Computed values

When an H atom (of a hydroxyl; nearest O at 1.012 and 1.59 Å; its O has In at 2.20 Å (which has 5 O), In at 2.23 Å (6 O), In at 2.25 Å (6 O)) at an O vacancy holding two H (charge +2; as one H on metal and a hydroxyl; the missing O was bonded to 4 In; nearest metals In at 2.1 Å, In at 2.2 Å, In at 2.3 Å, In at 2.6 Å and In at 3.6 Å) in amorphous ternary oxide containing indium and gallium in a mole ratio of 2 to 1 is calculated with LAK on r²SCAN geometries (remark: such values missed their lab check, which had only other elements; a learned potential made the glass), the quadrupole coupling C_Q of ²H is 0.164 MHz and the field-gradient asymmetry η is 0.10.
When a single MoS2 sheet on a polar monolayer Al2Se3 substrate of the α-In2Se3 structure type (commensurate 2×2/√3×√3 heterobilayer, twist angle 30°, strain applied to the polar layer, whose dipole points away from MoS2 on its 6-fold coordinated face) is calculated with optB86b-vdW (remark: not checked against measurements), the valence band offset (MoS2's edge minus the polar layer's) is 0.277 eV, the valence band edge of MoS2 relative to the vacuum below the polar layer is -4.220 eV, the conduction band offset (MoS2's edge minus the polar layer's) is 0.611 eV and the conduction band edge of MoS2 relative to the vacuum below the polar layer is -2.454 eV.
We ran PBEsol ΔSCF on r²SCAN geometries on the P–N complex (P_C–N_C) in 4H-silicon carbide (space group P6_3mc) (4H polytype, charge 0, on the C site with 4 Si at 1.89 Å and the C site with 4 Si at 1.88 to 1.90 Å, atom: N with 4 Si at 1.82 to 1.97 Å, part of the defect) (remark: such values missed their lab check) and found that its core-level N 1s binding-energy shift (relative to N on C's site at charge +1) is -1.25 eV.
When the reaction SiHCl3(g) → SiHCl2* + Cl* (dissociative adsorption) at the two atoms of one dimer (bare Si and bare Si) on pseudomorphic Si0.5Ge0.5(001)-2×1 on the Si lattice (−2.0% strain), with co-adsorbed H on sites surrounding the reaction site (A = 2.36 nm² per surface cell) is calculated with transition-state theory on HSE06-D3(BJ)//r²SCAN+rVV10 (remark: r2SCAN+rVV10 missed its lab check on barriers; one random arrangement of the alloy), the log10 of the rate of crossing the barrier in s⁻¹ (from the gas at 1 Torr, per free site, 400 °C) is 3.2, the log10 of the rate of crossing the barrier in s⁻¹ (from the gas at 1 Torr, per free site, 600 °C) is 2.8, the log10 of the rate of crossing the barrier in s⁻¹ (from the gas at 1 Torr, per free site, 800 °C) is 2.6, the log10 of the rate of crossing the barrier in s⁻¹ (from the gas at 1 Torr, per free site, 1000 °C) is 2.5, the log10 of the rate constant of crossing the barrier in s⁻¹ (from the adsorbed state, 400 °C) is 10.0 and the log10 of the rate constant of crossing the barrier in s⁻¹ (from the adsorbed state, 600 °C) is 10.4.